With PBEsol, we obtain for the band of the bend of OH bonded to Si (mixed with the Si-O stretch of OH bonded to Si; the 2nd highest in wavenumber of 3 such; one mode per cell) at the reacting site after the step O-H* + SiPh(OMe)3 → O-SiPh(OMe)2* + MeOH on (101) surface of α-cristobalite SiO2 with 4.9 Q³ silanols/nm² (lateral cell size 1.6 nm²) (remark: such values missed their lab check in r2SCAN+rVV10; another conformer than in r2SCAN+rVV10; the product may have lower forms) a band position (harmonic approximation) of 922 cm⁻¹.